{"formula": "gas-phase protolysis Pt(CH3)(NH2)2Cp + NH3 → Pt(NH2)3Cp + CH4", "xc": "ωB97X-D3(BJ)", "remark": "a ground state's spin is unsure", "ΔS_rxn at 298 K and 1 bar [J/(mol K)]": -18.3, "ΔZPVE from reactants to products [kJ mol⁻¹]": 0.1}
{"formula": "gas-phase ligand-exchange reaction AlH(CH3)2 + SiCl(CH3)3 → AlH(CH3)Cl + Si(CH3)4", "xc": "ωB97X-D3(BJ)", "ΔS_rxn at 298 K and 1 bar [J/(mol K)]": -17.0, "ΔZPVE from reactants to products [kJ mol⁻¹]": 3.8}
{"formula": "the gas-phase reaction Hf(CH3O)3Cp + SiH3OH → Hf(OSiH3)(CH3O)2Cp + CH3OH", "case": "second reactant: a molecular model of a lone silanol, in its smallest model; surface modeled: silica", "xc": "ωB97X-D3(BJ)", "ΔS_rxn at 298 K and 1 bar [J/(mol K)]": -2.0}
{"formula": "the gas-phase reaction MoOF4 + SiH(NH2)3 → MoH(OSi(NH2)3)F4", "case": "second reactant: a molecular model of a hydride on nitride; surface modeled: silicon nitride", "xc": "ωB97X-D3(BJ)", "remark": "the new group bends back onto the metal, which a surface may not allow", "ΔS_rxn at 298 K and 1 bar [J/(mol K)]": -191.2, "ΔZPVE from reactants to products [kJ mol⁻¹]": 12.5}
{"formula": "abstraction reaction H + Ta(N(CH3)2)5 → Ta(CH3NCH2)(N(CH3)2)4 + H2 (gas phase)", "xc": "ωB97X-D3(BJ)", "ΔS_rxn at 298 K and 1 bar [J/(mol K)]": 31.5, "ΔZPVE from reactants to products [kJ mol⁻¹]": -10.4}
{"formula": "the gas-phase insertion Mo((CH3)3CN)2Cl2 + SiH2 → Mo((CH3)3CN)2(SiH2Cl)Cl", "xc": "ωB97X-D3(BJ)", "ΔS_rxn at 298 K and 1 bar [J/(mol K)]": -158.9, "ΔZPVE from reactants to products [kJ mol⁻¹]": 17.1}
{"formula": "vapor-phase protonolysis of Al(CH3CH(CH3)O)(CH3)2 with PH3, yielding Al(CH3CH(CH3)O)(CH3)(PH2) + CH4", "xc": "ωB97X-D3(BJ)", "ΔS_rxn at 298 K and 1 bar [J/(mol K)]": -21.5, "ΔZPVE from reactants to products [kJ mol⁻¹]": 7.1}
{"formula": "oxidative addition of CH4 to Ru(cod)(CO)2 in the gas phase, giving RuH(CH3)(cod)(CO)2", "case": "cod: 1,5-cyclooctadiene", "xc": "ωB97X-D3(BJ)", "ΔS_rxn at 298 K and 1 bar [J/(mol K)]": -150.9, "ΔZPVE from reactants to products [kJ mol⁻¹]": 6.1}